DFT results

We ran r²SCAN+rVV10 on a surface O atom (bonded to 2 Al, and to Al of the adsorbate; level with the adsorbate-free surface's top heavy atom; one of 3 alike) beside the adsorbed product of the step O-H* + (O)2AlCl* → (O)3Al* + HCl (earlier: AlCl3 monomer binds at O-H and loses Cl as HCl, then the grafted group loses Cl as HCl to another O-H) on hydroxylated α-Al2O3(0001) surface with 15.3 bridging OH groups per nm² (coverage 0.73 × 10¹⁴ cm⁻²) (remark: the product may have lower forms) and found that its shortest O–Al bond length is 1.79 angstrom, its longest O–Al bond is 1.88 angstrom and its O(surface)-Al(adsorbate) bond distance is 1.73 angstrom.